Simulation summary

crystal	space group	method	result
LaIr2As2	P4/nmm	r2SCAN	elastic stiffness constant C11 235 GPa; elastic stiffness constant C12 118 GPa; elastic stiffness constant C13 130 GPa; elastic stiffness constant C33 250 GPa; elastic stiffness constant C44 75.1 GPa; elastic stiffness constant C66 70.8 GPa
KBBr3	P2_1/c	HSE06	calculated min. direct gap 5.70 eV; calculated energy gap including spin-orbit interaction 5.51 eV
Hf2PdGa	Amm2	r2SCAN	density of states at the Fermi energy 0.79 per eV per atom
La2Pd4AlSn	P-3m1	r2SCAN	spectral reflectance R(λ) at 450 nm 37 %; spectral reflectance R(λ) at 550 nm 34 %; spectral reflectance R(λ) at 633 nm 45 %; spectral reflectance R(λ) at 650 nm 49 %
LaCr(PO4)2	P-3	r2SCAN+U	effective density of states at the valence band edge at 300 K 4e+20 cm⁻³; energy separation to the next valence band of the same spin 0.01 eV; absolute energy difference between the majority- and minority-spin VBMs 0.84 eV
Au7Zn2Al	P3m1	r2SCAN	ε1 at 633 nm -20; imaginary relative permittivity (2nk) at 633 nm 5.8
CsRb4NaBi2	P-6m2	HSE06	calculated energy gap 0.00 eV
KNaSe	Pnma	r2SCAN+rVV10	Bader partial charge averaged over K sites 0.77 e; Bader partial charge averaged over Na sites 0.82 e; Bader partial charge averaged over Se sites -1.59 e
Rb2AgBiCl6	I4/m	r2SCAN+rVV10	electron DOS mass mde 1.4 m_e; conduction-band effective DOS at 300 K 4.1e+19 cm⁻³; energy offset of the second conduction band from the first 1.29 eV; effective mass of a hole (m*h) 0.59 m_e; density of states effective mass of holes 1.2 m_e; effective density of states at the valence band edge at 300 K 3.2e+19 cm⁻³
NaRh6Si4	P-6m2	r2SCAN	minimum rhodium–silicon bond distance d_min 2.40 Å; minimum sodium–rhodium bond distance d_min 3.01 Å
Y4Ag3	I4/mmm	r2SCAN	orbital-resolved DOS at EF for Y 4d (eV⁻¹ per Y atom) 0.81; orbital-resolved DOS at EF for Ag 4d (eV⁻¹ per Ag atom) 0.036
ZrSn2Br8	C2/m	r2SCAN+rVV10	electron mass 23° off the [101] direction 0.44 m_e; electron effective mass along b 3.7 m_e; electron mass 11° off the [10−1] direction 4.1 m_e